SevenNet-0+D3(BJ) (machine-learned potential) run on monoclinic Cd4HgS4Te (space group Cm, monoclinic) finished: VRH shear modulus G = 11.68 GPa, E_VRH = 32.67 GPa, Poisson's ratio (Voigt–Reuss–Hill average) = 0.399, longitudinal acoustic velocity (polycrystalline average) = 3.527 km/s, transverse sound velocity vt of the polycrystalline aggregate = 1.446 km/s, elastic Debye temperature θD = 162.6 K
PET-MAD-S 1.6 (machine-learned potential) run on Mg5ZnS2Te4 (space group P3m1) finished: VRH shear modulus G = 15.96 GPa, E_VRH = 42.55 GPa, C11 = 68.91 GPa, C12 = 29.34 GPa, C13 = 27.35 GPa, C33 = 75.92 GPa
AM05 run on hexagonal LiCa2AgP2 (space group P-6m2, hexagonal) finished: VRH shear modulus G = 41.13 GPa, E_VRH = 100.7 GPa, C11 = 142.8 GPa, C12 = 50.53 GPa, C13 = 28.74 GPa
DFT-r2SCAN run on tetragonal Y2Co5Sb2 (space group P4/mmm, tetragonal) (remark: doubtful) finished: VRH shear modulus G = 21.02 GPa, E_VRH = 58.17 GPa, C11 = 138.4 GPa, C12 = 68.30 GPa, C13 = 57.82 GPa, C33 = 111.5 GPa
PET-OMat-S (machine-learned potential) run on rhombohedral Hf2MnFe3 (space group R-3m, rhombohedral) finished: VRH shear modulus G = 62.81 GPa, E_VRH = 161.9 GPa, C11 = 239.2 GPa, C12 = 105.8 GPa, C13 = 73.54 GPa, C33 = 184.3 GPa
DFT (LDA) run on tetragonal RbLiHgTe2 (space group I-4m2, tetragonal), on the lattice of CsLiHgTe2 finished: VRH shear modulus G = 9.64 GPa, E_VRH = 24.80 GPa, C11 = 47.00 GPa, C12 = 5.06 GPa, C13 = 10.39 GPa
MACE-MPA-0 (machine-learned potential) run on tetragonal Zr5Au3 (space group P4/mmm, tetragonal) finished: VRH shear modulus G = 35.40 GPa, E_VRH = 96.91 GPa, C11 = 185.9 GPa, C12 = 98.89 GPa, C13 = 117.8 GPa, C33 = 117.7 GPa
EAM (force field) run on CoNi4Cu3 (space group Cmmm) finished: VRH shear modulus G = 75.29 GPa, E_VRH = 195.0 GPa, Poisson's ratio (Voigt–Reuss–Hill average) = 0.295, longitudinal acoustic velocity (polycrystalline average) = 5.385 km/s, transverse sound velocity vt of the polycrystalline aggregate = 2.904 km/s, elastic Debye temperature θD = 430.6 K
MACE-MPA-0 (machine-learned potential) run on hexagonal Pt2SnSi2 (space group P63/mmc, hexagonal) finished: VRH shear modulus G = 39.13 GPa, E_VRH = 107.8 GPa, C11 = 175.0 GPa, C12 = 123.5 GPa, C13 = 120.5 GPa, C33 = 253.3 GPa
SevenNet-l3i5 (machine-learned potential) run on tetragonal Co2PtNi2Al5 (space group P4mm, tetragonal) finished: VRH shear modulus G = 46.15 GPa, E_VRH = 126.9 GPa, C11 = 207.5 GPa, C12 = 149.5 GPa, C13 = 154.7 GPa, C33 = 188.5 GPa
MACE-MPA-0 (machine-learned potential) run on Ir2AgCuAl6 (space group P3m1) finished: VRH shear modulus G = 60.00 GPa, E_VRH = 155.2 GPa, C11 = 211.1 GPa, C12 = 92.74 GPa, C13 = 72.71 GPa, C33 = 225.8 GPa
SevenNet-l3i5 (machine-learned potential) run on orthorhombic BaSnHf2O6 (space group Pmm2, orthorhombic) finished: VRH shear modulus G = 43.55 GPa, E_VRH = 118.1 GPa, Poisson's ratio (Voigt–Reuss–Hill average) = 0.356, longitudinal acoustic velocity (polycrystalline average) = 4.937 km/s, transverse sound velocity vt of the polycrystalline aggregate = 2.334 km/s, elastic Debye temperature θD = 319.0 K
PET-OMat-S (machine-learned potential) run on Nb5CrMn4 (space group P4/mmm) finished: VRH shear modulus G = 80.58 GPa, E_VRH = 213.7 GPa, C11 = 371.6 GPa, C12 = 122.5 GPa, C13 = 121.3 GPa, C33 = 369.9 GPa
PET-MAD-S 1.6 (machine-learned potential) run on orthorhombic Ti5Cd3 (space group Cmmm, orthorhombic) finished: VRH shear modulus G = 42.72 GPa, E_VRH = 112.3 GPa, Poisson's ratio (Voigt–Reuss–Hill average) = 0.314, longitudinal acoustic velocity (polycrystalline average) = 4.877 km/s, transverse sound velocity vt of the polycrystalline aggregate = 2.539 km/s, elastic Debye temperature θD = 322.4 K
PET-OMat-S (machine-learned potential) run on trigonal Hf4TiNbN6 (space group P3m1, trigonal) finished: VRH shear modulus G = 136.8 GPa, E_VRH = 348.9 GPa, C11 = 428.6 GPa, C12 = 157.3 GPa, C13 = 189.3 GPa, C33 = 394.1 GPa
GAM run on Hg5ZnS4Te2 (space group P3m1) finished: VRH shear modulus G = 10.43 GPa, E_VRH = 28.55 GPa, C11 = 46.54 GPa, C12 = 32.73 GPa, C13 = 24.91 GPa, C33 = 69.89 GPa